r2SCAN+rVV10 run on CaPd2GeSi (P4/nmm) finished: heat of formation = -0.7 eV/atom
SevenNet-l3i5 (machine-learned potential) run on thallium tin fluoride Tl2SnF6 (Fm-3m) finished: lowest optical-branch frequency at the BZ center (negative for an imaginary mode) = -44.71 1/cm
PBEsol run on In4AlAsSb4 (R3m), (0001) plane strained biaxially by -0.5% finished: ΔE vs. the undeformed cell = 0.494 meV atom⁻¹, average in-plane normal stress (+ tensile, − compressive) = -0.489 GPa
PBEsol run on lanthanum boride LaB6 (P4/mmm), in the unit cell of PuB6 finished: electronic density of states near the Fermi level (within about 0.4 eV) = 0.131 states/eV per atom, VRH shear modulus G = 148.4 GPa, Hill-averaged Young's modulus = 359.8 GPa, C11 = 541.3 GPa, C12 = 41.28 GPa, C13 = 42.14 GPa; vs experimental value: unstrained LaB6 (Pm-3m): Young's modulus 479 GPa (298 K)
r2SCAN run on intermetallic Co3Ni (Pm-3m), under an applied pressure of 8 GPa finished: calculated VBM–CBM gap = 0.0 eV
optB86b-vdW run on PdFeOTe (Pmmn), AFM ↑↓↑↓ finished: magnetic moment = 0.0 μB/atom
r2SCAN run on Hf4BP3 (Pm-3m), under an applied pressure of 6 GPa finished: unit-cell edge length a = 5.073 Å, mass per unit volume = 10.40 g/cm³, average distance from each atom to its closest neighbor = 2.536 Å, shortest center-to-vertex distance in the P coordination polyhedron = 2.536 Å, maximum distance from P to its first-shell neighbors = 2.536 Å, ΔV/V = -3.432 %
r2SCAN run on cesium rhodium fluoride Cs3RhF6 (Fm-3m) finished: energy per atom referenced to the C2/m structure = 5.44 meV atom⁻¹
PET-MAD-S 1.6 (machine-learned potential) run on TlSbF6 (R-3m), initial space group C2/m finished: VRH shear modulus G = 9.06 GPa, Hill-averaged Young's modulus = 23.57 GPa, C11 = 40.52 GPa, C12 = 16.77 GPa, C13 = 7.57 GPa, C33 = 35.29 GPa
vdW-DF run on RuPtAl2 (P4/mmm) finished: lowest optical-branch frequency at the BZ center (negative for an imaginary mode) = 109.9 1/cm
rev-vdW-DF2 run on In4Al2N3Sb3 (P3m1), under an applied pressure of 0.5 GPa finished: electronic density of states near the Fermi level (within about 0.4 eV) = 0.364 states/eV per atom
PBEsol+SOC run on platinum gallium germanide Pt6GaGe (I-42m), (001) plane strained biaxially by -0.8% finished: electronic density of states near the Fermi level (within about 0.2 eV) = 0.597 states/eV per atom